Formula, Symmetry, Method, Result
CaBi4O9, "P2/c, No. 13", r²SCAN, O a-axis RMS displacement at 298 K 0.107 angstrom; rms displacement of O along the b axis at 298 K 0.095 angstrom; r.m.s. amplitude of thermal vibration of O along the c-axis at T = 298 K 0.100 angstrom
Zn2SiO5, "Imm2, No. 44", r²SCAN, Zn a-axis RMS displacement at 298 K 0.091 angstrom; rms displacement of Zn along the b axis at 298 K 0.091 angstrom; r.m.s. amplitude of thermal vibration of Zn along the c-axis at T = 298 K 0.093 angstrom; Si a-axis RMS displacement at 298 K 0.082 angstrom; rms displacement of Si along the b axis at 298 K 0.075 angstrom; r.m.s. amplitude of thermal vibration of Si along the c-axis at T = 298 K 0.076 angstrom
Rb2KTl3Cl6, "C2/m, No. 12", r2SCAN+rVV10, Tl a-axis RMS displacement at 298 K 0.178 angstrom; rms displacement of Tl along the b axis at 298 K 0.177 angstrom; r.m.s. amplitude of thermal vibration of Tl along the c-axis at T = 298 K 0.175 angstrom; Cl a-axis RMS displacement at 298 K 0.183 angstrom; rms displacement of Cl along the b axis at 298 K 0.175 angstrom; r.m.s. amplitude of thermal vibration of Cl along the c-axis at T = 298 K 0.175 angstrom
Ca2ZnP2, Cmc21, r²SCAN, P a-axis RMS displacement at 298 K 0.079 angstrom; rms displacement of P along the b axis at 298 K 0.088 angstrom; r.m.s. amplitude of thermal vibration of P along the c-axis at T = 298 K 0.097 angstrom
Ca2GaMoO6, "P2_1/c, No. 14", r2SCAN+U, Mo a-axis RMS displacement at 298 K 0.055 angstrom; rms displacement of Mo along the b axis at 298 K 0.054 angstrom; r.m.s. amplitude of thermal vibration of Mo along the c-axis at T = 298 K 0.054 angstrom; O a-axis RMS displacement at 298 K 0.080 angstrom; rms displacement of O along the b axis at 298 K 0.079 angstrom; r.m.s. amplitude of thermal vibration of O along the c-axis at T = 298 K 0.079 angstrom
NdZnAsO, "P4/nmm, No. 129", r²SCAN, r.m.s. amplitude of thermal vibration of O along the c-axis at T = 298 K 0.093 angstrom; rms vibrational amplitude of oxygen in a direction perpendicular to c at 298 K 0.076 angstrom
ordered TiGe1.5Si0.5, "C222_1, No. 20", r²SCAN, Si a-axis RMS displacement at 298 K 0.079 angstrom; rms displacement of Si along the b axis at 298 K 0.086 angstrom; r.m.s. amplitude of thermal vibration of Si along the c-axis at T = 298 K 0.068 angstrom
scheelite-type samarium arsenate, -, r²SCAN, r.m.s. amplitude of thermal vibration of Sm along the c-axis at T = 298 K 0.061 angstrom; rms vibrational amplitude of samarium in a direction perpendicular to c at 298 K 0.065 angstrom; r.m.s. amplitude of thermal vibration of As along the c-axis at T = 298 K 0.063 angstrom; rms vibrational amplitude of arsenic in a direction perpendicular to c at 298 K 0.056 angstrom; r.m.s. amplitude of thermal vibration of O along the c-axis at T = 298 K 0.080 angstrom; rms vibrational amplitude of oxygen in a direction perpendicular to c at 298 K 0.080 angstrom
SbBO4, "I4_1/amd, No. 141", r²SCAN, r.m.s. amplitude of thermal vibration of Sb along the c-axis at T = 298 K 0.045 angstrom; rms vibrational amplitude of antimony in a direction perpendicular to c at 298 K 0.048 angstrom; r.m.s. amplitude of thermal vibration of B along the c-axis at T = 298 K 0.052 angstrom; rms vibrational amplitude of boron in a direction perpendicular to c at 298 K 0.063 angstrom; r.m.s. amplitude of thermal vibration of O along the c-axis at T = 298 K 0.054 angstrom; rms vibrational amplitude of oxygen in a direction perpendicular to c at 298 K 0.070 angstrom
perovskite NdRhO3, Pnma, r²SCAN, Nd a-axis RMS displacement at 298 K 0.065 angstrom; rms displacement of Nd along the b axis at 298 K 0.068 angstrom; r.m.s. amplitude of thermal vibration of Nd along the c-axis at T = 298 K 0.070 angstrom; Rh a-axis RMS displacement at 298 K 0.054 angstrom; rms displacement of Rh along the b axis at 298 K 0.054 angstrom; r.m.s. amplitude of thermal vibration of Rh along the c-axis at T = 298 K 0.057 angstrom
TlTbTe2, "R-3m, No. 166", r2SCAN+rVV10, r.m.s. amplitude of thermal vibration of Tl along the c-axis at T = 298 K 0.145 angstrom; rms vibrational amplitude of thallium in a direction perpendicular to c at 298 K 0.152 angstrom; r.m.s. amplitude of thermal vibration of Tb along the c-axis at T = 298 K 0.111 angstrom; rms vibrational amplitude of terbium in a direction perpendicular to c at 298 K 0.094 angstrom; r.m.s. amplitude of thermal vibration of Te along the c-axis at T = 298 K 0.105 angstrom; rms vibrational amplitude of tellurium in a direction perpendicular to c at 298 K 0.099 angstrom
BiTaO4, Pnna, r²SCAN, Bi a-axis RMS displacement at 298 K 0.082 angstrom; rms displacement of Bi along the b axis at 298 K 0.090 angstrom; r.m.s. amplitude of thermal vibration of Bi along the c-axis at T = 298 K 0.075 angstrom; Ta a-axis RMS displacement at 298 K 0.059 angstrom; rms displacement of Ta along the b axis at 298 K 0.064 angstrom; r.m.s. amplitude of thermal vibration of Ta along the c-axis at T = 298 K 0.064 angstrom
NaZnPO4, P21/c, r²SCAN, P a-axis RMS displacement at 298 K 0.092 angstrom; rms displacement of P along the b axis at 298 K 0.092 angstrom; r.m.s. amplitude of thermal vibration of P along the c-axis at T = 298 K 0.086 angstrom; O a-axis RMS displacement at 298 K 0.132 angstrom; rms displacement of O along the b axis at 298 K 0.129 angstrom; r.m.s. amplitude of thermal vibration of O along the c-axis at T = 298 K 0.117 angstrom
SrMgCr(PO4)2, "P-1, No. 2", r2SCAN+U, O a-axis RMS displacement at 298 K 0.094 angstrom; rms displacement of O along the b axis at 298 K 0.087 angstrom; r.m.s. amplitude of thermal vibration of O along the c-axis at T = 298 K 0.097 angstrom
Ca2Ga2O2Se3, "P-3m1, No. 164", r2SCAN+rVV10, r.m.s. amplitude of thermal vibration of Se along the c-axis at T = 298 K 0.104 angstrom; rms vibrational amplitude of selenium in a direction perpendicular to c at 298 K 0.091 angstrom
Mg2TaMoO6, "R3, No. 146", r2SCAN+U, r.m.s. amplitude of thermal vibration of Mg along the c-axis at T = 298 K 0.078 angstrom; rms vibrational amplitude of magnesium in a direction perpendicular to c at 298 K 0.072 angstrom; r.m.s. amplitude of thermal vibration of Ta along the c-axis at T = 298 K 0.054 angstrom; rms vibrational amplitude of tantalum in a direction perpendicular to c at 298 K 0.054 angstrom; r.m.s. amplitude of thermal vibration of Mo along the c-axis at T = 298 K 0.054 angstrom; rms vibrational amplitude of molybdenum in a direction perpendicular to c at 298 K 0.053 angstrom
yttrium disilicide, "C2/m, No. 12", r²SCAN, Y a-axis RMS displacement at 298 K 0.065 angstrom; rms displacement of Y along the b axis at 298 K 0.074 angstrom; r.m.s. amplitude of thermal vibration of Y along the c-axis at T = 298 K 0.076 angstrom; Si a-axis RMS displacement at 298 K 0.079 angstrom; rms displacement of Si along the b axis at 298 K 0.077 angstrom; r.m.s. amplitude of thermal vibration of Si along the c-axis at T = 298 K 0.081 angstrom
CsMnCl3·2H2O, Pcca, r2SCAN+U, Cs a-axis RMS displacement at 298 K 0.196 angstrom; rms displacement of Cs along the b axis at 298 K 0.182 angstrom; r.m.s. amplitude of thermal vibration of Cs along the c-axis at T = 298 K 0.186 angstrom; Mn a-axis RMS displacement at 298 K 0.126 angstrom; rms displacement of Mn along the b axis at 298 K 0.145 angstrom; r.m.s. amplitude of thermal vibration of Mn along the c-axis at T = 298 K 0.142 angstrom
CaRu2O6, P-31m, r²SCAN, r.m.s. amplitude of thermal vibration of Ca along the c-axis at T = 298 K 0.079 angstrom; rms vibrational amplitude of calcium in a direction perpendicular to c at 298 K 0.091 angstrom; r.m.s. amplitude of thermal vibration of Ru along the c-axis at T = 298 K 0.077 angstrom; rms vibrational amplitude of ruthenium in a direction perpendicular to c at 298 K 0.063 angstrom; r.m.s. amplitude of thermal vibration of O along the c-axis at T = 298 K 0.093 angstrom; rms vibrational amplitude of oxygen in a direction perpendicular to c at 298 K 0.083 angstrom
Bi12FeO20, "I222, No. 23", r2SCAN+U, O a-axis RMS displacement at 298 K 0.120 angstrom; rms displacement of O along the b axis at 298 K 0.117 angstrom; r.m.s. amplitude of thermal vibration of O along the c-axis at T = 298 K 0.112 angstrom
CuSeO4·H2O, "P-1, No. 2", r²SCAN, Se a-axis RMS displacement at 298 K 0.080 angstrom; rms displacement of Se along the b axis at 298 K 0.089 angstrom; r.m.s. amplitude of thermal vibration of Se along the c-axis at T = 298 K 0.090 angstrom; O a-axis RMS displacement at 298 K 0.107 angstrom; rms displacement of O along the b axis at 298 K 0.120 angstrom; r.m.s. amplitude of thermal vibration of O along the c-axis at T = 298 K 0.120 angstrom
Sr2WN3, P-1, r²SCAN, N a-axis RMS displacement at 298 K 0.111 angstrom; rms displacement of N along the b axis at 298 K 0.099 angstrom; r.m.s. amplitude of thermal vibration of N along the c-axis at T = 298 K 0.100 angstrom
SrNi2Fe(PO4)3, "Imma, No. 74", r2SCAN+U, Fe a-axis RMS displacement at 298 K 0.056 angstrom; rms displacement of Fe along the b axis at 298 K 0.069 angstrom; r.m.s. amplitude of thermal vibration of Fe along the c-axis at T = 298 K 0.066 angstrom; P a-axis RMS displacement at 298 K 0.064 angstrom; rms displacement of P along the b axis at 298 K 0.061 angstrom; r.m.s. amplitude of thermal vibration of P along the c-axis at T = 298 K 0.061 angstrom
dysprosium oxysulfide, "P-3m1, No. 164", r²SCAN, r.m.s. amplitude of thermal vibration of Dy along the c-axis at T = 298 K 0.063 angstrom; rms vibrational amplitude of dysprosium in a direction perpendicular to c at 298 K 0.062 angstrom; r.m.s. amplitude of thermal vibration of O along the c-axis at T = 298 K 0.071 angstrom; rms vibrational amplitude of oxygen in a direction perpendicular to c at 298 K 0.073 angstrom; r.m.s. amplitude of thermal vibration of S along the c-axis at T = 298 K 0.068 angstrom; rms vibrational amplitude of sulfur in a direction perpendicular to c at 298 K 0.074 angstrom
Y2BeO4, "Pnma, No. 62", r²SCAN, Y a-axis RMS displacement at 298 K 0.063 angstrom; rms displacement of Y along the b axis at 298 K 0.061 angstrom; r.m.s. amplitude of thermal vibration of Y along the c-axis at T = 298 K 0.082 angstrom; Be a-axis RMS displacement at 298 K 0.073 angstrom; rms displacement of Be along the b axis at 298 K 0.083 angstrom; r.m.s. amplitude of thermal vibration of Be along the c-axis at T = 298 K 0.075 angstrom
ScVCo2Sb2, Pmn21, r²SCAN, Co a-axis RMS displacement at 298 K 0.066 angstrom; rms displacement of Co along the b axis at 298 K 0.067 angstrom; r.m.s. amplitude of thermal vibration of Co along the c-axis at T = 298 K 0.065 angstrom; Sb a-axis RMS displacement at 298 K 0.064 angstrom; rms displacement of Sb along the b axis at 298 K 0.065 angstrom; r.m.s. amplitude of thermal vibration of Sb along the c-axis at T = 298 K 0.063 angstrom
rubidium manganate, "Pnma, No. 62", r2SCAN+U, O a-axis RMS displacement at 298 K 0.155 angstrom; rms displacement of O along the b axis at 298 K 0.164 angstrom; r.m.s. amplitude of thermal vibration of O along the c-axis at T = 298 K 0.162 angstrom
SrBiO2Br, "Cmcm, No. 63", r²SCAN, Sr a-axis RMS displacement at 298 K 0.097 angstrom; rms displacement of Sr along the b axis at 298 K 0.108 angstrom; r.m.s. amplitude of thermal vibration of Sr along the c-axis at T = 298 K 0.096 angstrom; Bi a-axis RMS displacement at 298 K 0.093 angstrom; rms displacement of Bi along the b axis at 298 K 0.097 angstrom; r.m.s. amplitude of thermal vibration of Bi along the c-axis at T = 298 K 0.079 angstrom
BaSnTe2, "P2_1/c, No. 14", r2SCAN+rVV10, Te a-axis RMS displacement at 298 K 0.138 angstrom; rms displacement of Te along the b axis at 298 K 0.146 angstrom; r.m.s. amplitude of thermal vibration of Te along the c-axis at T = 298 K 0.142 angstrom
BaPdTeO6, "P312, No. 149", r²SCAN, r.m.s. amplitude of thermal vibration of O along the c-axis at T = 298 K 0.098 angstrom; rms vibrational amplitude of oxygen in a direction perpendicular to c at 298 K 0.090 angstrom
CuMnVO4, "Cmcm, No. 63", r2SCAN+U, V a-axis RMS displacement at 298 K 0.073 angstrom; rms displacement of V along the b axis at 298 K 0.073 angstrom; r.m.s. amplitude of thermal vibration of V along the c-axis at T = 298 K 0.072 angstrom; O a-axis RMS displacement at 298 K 0.099 angstrom; rms displacement of O along the b axis at 298 K 0.099 angstrom; r.m.s. amplitude of thermal vibration of O along the c-axis at T = 298 K 0.088 angstrom
CsCrO3Cl, Pnma, r²SCAN, Cl a-axis RMS displacement at 298 K 0.222 angstrom; rms displacement of Cl along the b axis at 298 K 0.190 angstrom; r.m.s. amplitude of thermal vibration of Cl along the c-axis at T = 298 K 0.158 angstrom; O a-axis RMS displacement at 298 K 0.182 angstrom; rms displacement of O along the b axis at 298 K 0.196 angstrom; r.m.s. amplitude of thermal vibration of O along the c-axis at T = 298 K 0.196 angstrom